Simulation summary

compound & space group & theory & isotropic shear modulus μ (Hill approximation) [GPa] & isotropic Young's modulus in the Voigt–Reuss–Hill (VRH) scheme [GPa] & max. Γ phonon freq. (computed cell) [1/cm] & energy of mixing ΔE$_{mix}$ (reference states: RuPt$_8$ and RuPd$_8$, both in space group I4/mmm) [meV/atom] & isotropic Poisson ratio (VRH) & longitudinal acoustic velocity (polycrystalline average) [km/s] \\
\hline
orthorhombic RuPd$_7$Pt & #44 & PET-OMat-S (machine-learned potential) & 56.77 & 152.8 & 194.8 & -5.211 & 0.345 & 4.354 \\